Q: What does r2SCAN give for Nb at the Σ5 symmetric tilt grain boundary with [001] tilt axis and (210) GB plane in bcc Mo (solute coverage of one atom per 0.89 nm²) (remark: not checked against measurements)?
A: The free surface segregation energy E_seg (bulk Mo substitutional reference, as-cleaved solute site, exothermic negative) is -0.18 eV.